harmonic transition-state theory on r2SCAN+rVV10//rev-vdW-DF2 predicts that the reaction Zr(CH3O)(MeCp)2(CH3)* + H* → Zr(CH3O)(MeCp)(CH3)* + MeCpH* on Al-terminated D023-ZrAl3(110) (MeCpH: 1-methylcyclopentadiene) (remark: the same calculation in rev-vdW-DF2 missed its lab check on barriers; the path may rise further; only an estimate, as no saddle converged) has a log10 of the forward rate constant in s⁻¹ at 200 °C, per site at unit coverages of -3.4, a log10 of the forward rate constant in s⁻¹ at 300 °C, per site at unit coverages of -0.4, a log10 of the forward rate constant in s⁻¹ at 400 °C, per site at unit coverages of 1.6 and a log10 k_b (s⁻¹ per site, unit coverages) at 300 °C of -2.9.
harmonic transition-state theory on RPBE//rev-vdW-DF2 gives the SiH3N(CH3)2* → N(CH3)2* + SiH3* step on Si-terminated tetragonal-phase WSi2(112) at a pre-coverage of 14.5 Si nm⁻² (1.24 nm² cell) (remark: the search may have missed a lower arrangement of the layer; may be too fast, as any rise to the separated fragments isn't counted) a log10(k_1/s⁻¹), forward step, T = 200 °C of 8.4, a log10(k_1/s⁻¹), forward step, T = 300 °C of 9.1, a log10(k_1/s⁻¹), forward step, T = 400 °C of 9.6 and a reactive sticking coefficient at 300 °C (log10) of -8.8.